Computed values

La4O4SeS2 in Amm2 by DFT (r2SCAN) (remark: signs depend on the cell's orientation) => piezoelectric stress coefficient (e15) 0.66 C/m², piezoelectric stress coefficient (e24) -0.06 C/m², piezoelectric stress coefficient (e31) 0.10 C/m², piezoelectric stress coefficient (e32) -0.03 C/m², piezoelectric stress coefficient (e33) -0.01 C/m²